Calculated properties

crystal; case; method; remark; result
reactant complex of the gas-phase reaction Hf(N(CH3)2)3Cp + HOSiH2OSiH2OH → Hf(OSiH2OSiH2OH)(N(CH3)2)2Cp + HN(CH3)2; "singlet; path: direct proton transfer from the second OH; second reactant: a molecular model of a pair of neighbouring silanols; surface modeled: silica"; ωB97X-D3(BJ); -; "S_rel (298 K, 1 bar, separated reactants as zero) -251.6 J/(mol K); length of the additional N-Si bond between the two reactants 1.96 Å; Mayer bond order of the extra nitrogen–silicon bond connecting the two reactant fragments 0.61; total Hirshfeld charge of the reactant 1 fragment 0.14 e"
initial complex formed between CoCl2 and H2O2 in the gas phase before protolytic cleavage to Co(OOH)Cl and HCl; multiplicity = 4; ωB97X-D3(BJ); -; "S_rel (298 K, 1 bar, separated reactants as zero) -127.4 J/(mol K); total Hirshfeld charge of the reactant 1 fragment -0.15 e; net unpaired spin population on the atoms from the first reactant 2.94"
the reactant complex of the gas-phase abstraction Rh(C2H4)2(acac) + Cl → Rh(CH3C(O)CHC(CH2)O)(C2H4)2 + HCl; "doublet; acac: acetylacetonate"; ωB97X-D3(BJ); -; "S_rel (298 K, 1 bar, separated reactants as zero) -119.2 J/(mol K); length of the additional Rh-Cl bond between the two reactants 2.45 Å; Mayer bond order of the extra rhodium–chlorine bond connecting the two reactant fragments 0.86; total Hirshfeld charge of the reactant 1 fragment 0.39 e; net unpaired spin population on the atoms from the first reactant 0.80"
precursor complex in the gas-phase ligand metathesis of YCl3 with SiH(CH3)3 giving YHCl2 and SiCl(CH3)3; S = 0; ωB97X-D3(BJ); -; "S_rel (298 K, 1 bar, separated reactants as zero) -147.1 J/(mol K); length of the additional Y-Si bond between the two reactants 3.13 Å; Mayer bond order of the extra yttrium–silicon bond connecting the two reactant fragments 0.14; length of the additional Y-C bond between the two reactants 2.74 Å; Mayer bond order of the extra yttrium–carbon bond connecting the two reactant fragments 0.20; total Hirshfeld charge of the reactant 1 fragment -0.32 e"
the product complex of the gas-phase ligand exchange NbH2Cl3 + AlH3 → NbH3Cl2 + AlH2Cl; singlet; ωB97X-D3(BJ); -; "S_rel (298 K, 1 bar, separated reactants as zero) -166.5 J/(mol K); length of the additional Nb-Al bond between the two reactants 2.78 Å; Mayer bond order of the extra niobium–aluminum bond connecting the two reactant fragments 0.27; length of the additional Nb-H bond between the two reactants 1.92 Å; Mayer bond order of the extra niobium–hydrogen bond connecting the two reactant fragments 0.43; length of the additional Cl-Al bond between the two reactants 2.20 Å"
pre-reaction complex of the gas-phase protolysis Al(CH3)2Cl + CH3C(O)OH → Al(CH3C(O)O)(CH3)2 + HCl; S = 0; ωB97X-D3(BJ); -; "S_rel (298 K, 1 bar, separated reactants as zero) -175.9 J/(mol K); total Hirshfeld charge of the reactant 1 fragment -0.22 e"
reactant complex of the gas-phase protolysis TaH2Cp2F + HF → TaHCp2F2 + H2; S = 0; ωB97X-D3(BJ); -; "S_rel (298 K, 1 bar, separated reactants as zero) -126.0 J/(mol K); length of the additional F-H bond between the two reactants 1.52 Å; Mayer bond order of the extra fluorine–hydrogen bond connecting the two reactant fragments 0.13; total Hirshfeld charge of the reactant 1 fragment 0.15 e"
post-reaction complex of the ligand exchange Ga(CH3)3 + SiF4 → Ga(CH3)2F + SiF3CH3 in the gas phase; S = 0; ωB97X-D3(BJ); -; "S_rel (298 K, 1 bar, separated reactants as zero) -131.3 J/(mol K); total Hirshfeld charge of the reactant 1 fragment 0.24 e"
reactant complex of the gas-phase reaction MoH2Cp2 + Si(OH)(CH3)(OSiH3)2 → MoH(OSi(CH3)(OSiH3)2)Cp2 + H2; "singlet; second reactant: a molecular model of a silanol beside a methyl; surface modeled: a low-k organosilicate"; ωB97X-D3(BJ); -; "S_rel (298 K, 1 bar, separated reactants as zero) -195.2 J/(mol K); total Hirshfeld charge of the reactant 1 fragment 0.12 e"
reactant complex of the gas-phase abstraction Rh(EtCp)(chd) + CH3 → Rh(cyclo[C(CHCH3)CHCHCHCH])(chd) + CH4; "doublet; chd: 1,3-cyclohexadiene"; ωB97X-D3(BJ); -; "S_rel (298 K, 1 bar, separated reactants as zero) -107.9 J/(mol K); total Hirshfeld charge of the reactant 1 fragment 0.00 e; net unpaired spin population on the atoms from the first reactant 0.03"
an intermediate of the gas-phase ligand exchange NbH3Cp2 + Al(CH3)3 → NbH3(CH3)Cp + Al(CH3)2Cp; singlet, with both the old and the new bonds; ωB97X-D3(BJ); -; "S_rel (298 K, 1 bar, separated reactants as zero) -186.2 J/(mol K); length of the additional Nb-Al bond between the two reactants 2.86 Å; Mayer bond order of the extra niobium–aluminum bond connecting the two reactant fragments 0.19; length of the additional Nb-C bond between the two reactants 2.65 Å; Mayer bond order of the extra niobium–carbon bond connecting the two reactant fragments 0.34; length of the additional Nb-H bond between the two reactants 2.25 Å"
reactant complex of the gas-phase abstraction Ni(Me-amd)2 + OH → Ni(CH3NC(CH3)NCH2)(Me-amd) + H2O; "doublet; Me-amd: N,N'-dimethylacetamidinate"; ωB97X-D3(BJ); -; "S_rel (298 K, 1 bar, separated reactants as zero) -142.5 J/(mol K); length of the additional Ni-O bond between the two reactants 1.81 Å; Mayer bond order of the extra nickel–oxygen bond connecting the two reactant fragments 1.03; total Hirshfeld charge of the reactant 1 fragment 0.28 e; net unpaired spin population on the atoms from the first reactant 0.97"
initial complex formed between InF3 and CH3SH in the gas phase before protolytic cleavage to In(CH3S)F2 and HF; S = 0; ωB97X-D3(BJ); -; "S_rel (298 K, 1 bar, separated reactants as zero) -141.2 J/(mol K); total Hirshfeld charge of the reactant 1 fragment -0.36 e"
the product complex of the gas-phase ligand exchange Pt(CH3)Cl(CO)2 + Al(CH3)3 → Pt(CH3)2(CO)2 + Al(CH3)2Cl; singlet; ωB97X-D3(BJ); -; "S_rel (298 K, 1 bar, separated reactants as zero) -184.1 J/(mol K); length of the additional Pt-Al bond between the two reactants 2.65 Å; Mayer bond order of the extra platinum–aluminum bond connecting the two reactant fragments 0.43; total Hirshfeld charge of the reactant 1 fragment 0.15 e"
initial complex formed by RuF5 and SiHCl3 en route to Ru(SiCl3)F4 and HF via gas-phase silylation; multiplicity = 4; ωB97X-D3(BJ); -; "S_rel (298 K, 1 bar, separated reactants as zero) -161.0 J/(mol K); length of the additional Ru-Cl bond between the two reactants 2.50 Å; Mayer bond order of the extra ruthenium–chlorine bond connecting the two reactant fragments 0.52; total Hirshfeld charge of the reactant 1 fragment -0.23 e; net unpaired spin population on the atoms from the first reactant 3.00"
reactant complex of the gas-phase addition MoO2(acac)2 + CH3OH → MoO(CH3O)(acac)2(OH); "singlet; acac: acetylacetonate"; ωB97X-D3(BJ); -; "S_rel (298 K, 1 bar, separated reactants as zero) -148.4 J/(mol K); total Hirshfeld charge of the reactant 1 fragment 0.06 e"
pre-reaction complex of the gas-phase protolysis ReCl5 + (CH3)2NNH2 → Re(CH3N(CH3)NH)Cl4 + HCl; triplet spin state; ωB97X-D3(BJ); -; "S_rel (298 K, 1 bar, separated reactants as zero) -191.6 J/(mol K); total Hirshfeld charge of the reactant 1 fragment -0.61 e; net unpaired spin population on the atoms from the first reactant 2.00"
pre-reaction complex of the gas-phase protolysis RhCl3 + CH3CH(CH3)OH → Rh(CH3CH(CH3)O)Cl2 + HCl; S = 0; ωB97X-D3(BJ); a ground state's spin is unsure; S_rel (298 K, 1 bar, separated reactants as zero) -173.6 J/(mol K)
the reactant complex of the gas-phase protolysis Al(CH3O)(CH3)2 + CH3OH → Al(CH3O)2(CH3) + CH4; singlet; ωB97X-D3(BJ); -; "S_rel (298 K, 1 bar, separated reactants as zero) -159.5 J/(mol K); total Hirshfeld charge of the reactant 1 fragment -0.26 e"
exit-channel complex of the gas-phase silylation Zr(N(CH3)2)4 + SiH4 ⟶ Zr(N(CH3)2)3(SiH3) + HN(CH3)2; S = 0; ωB97X-D3(BJ); -; "S_rel (298 K, 1 bar, separated reactants as zero) -145.1 J/(mol K); total Hirshfeld charge of the reactant 1 fragment 0.16 e"
reactant complex of the gas-phase ligand exchange Ti(N(CH3)2)4 + AlI3 → Ti(N(CH3)2)3I + Al(N(CH3)2)I2; S = 0; ωB97X-D3(BJ); -; "S_rel (298 K, 1 bar, separated reactants as zero) -224.9 J/(mol K); total Hirshfeld charge of the reactant 1 fragment 0.29 e"
the reactant complex of the gas-phase protolysis Mo(N(CH3)2)4 + N2H4 → Mo(N(CH3)2)3(NH2NH) + HN(CH3)2; singlet; ωB97X-D3(BJ); -; "S_rel (298 K, 1 bar, separated reactants as zero) -179.8 J/(mol K); total Hirshfeld charge of the reactant 1 fragment -0.11 e"
the product complex of the gas-phase ligand exchange WO2Cl2 + GeH4 → WH(O)2Cl + GeH3Cl; singlet; ωB97X-D3(BJ); -; "S_rel (298 K, 1 bar, separated reactants as zero) -127.0 J/(mol K); total Hirshfeld charge of the reactant 1 fragment -0.17 e"
post-reaction complex for the gas-phase silyl transfer Ta(CH3O)5 + Si2H6 → Ta(CH3O)4(SiH3) + SiH3OCH3; S = 0; ωB97X-D3(BJ); -; "S_rel (298 K, 1 bar, separated reactants as zero) -187.9 J/(mol K); length of the additional O-Si bond between the two reactants 1.96 Å; Mayer bond order of the extra oxygen–silicon bond connecting the two reactant fragments 0.50; total Hirshfeld charge of the reactant 1 fragment 0.26 e"